Compound  Functional  Remark  ΔE$_{r}$ (each adsorbed species calculated separately) [eV]
decomposition Al(CH$_{3}$)BrCl* → Al(CH$_{3}$)Br* + Cl* over Al-terminated γ-TiAl(110)  optB88-vdW//rev-vdW-DF2  this method puts whole depositions too far uphill  0.19
the reaction Al(CH3CH(CH2)CH3)F2* → Al(CH3CH(CH2)CH3)F* + F* on Al/Ir-terminated IrAl(110)  optB88-vdW//rev-vdW-DF2  this method puts whole depositions too far uphill  0.74
loss of one Br atom from adsorbed Al(C$_{2}$H$_{5}$)Br$_{2}$ to the Al/Sc-terminated Al$_{3}$Sc(111) surface, leaving Al(C$_{2}$H$_{5}$)Br* and Br*  rev-vdW-DF2  this method puts whole depositions too far uphill  -0.11
TiI$_{2}$* + H* → TiI* + HI* on the Si-terminated TiSi(210) surface (b < c < a)  optB88-vdW//rev-vdW-DF2  this method puts whole depositions too far uphill  2.12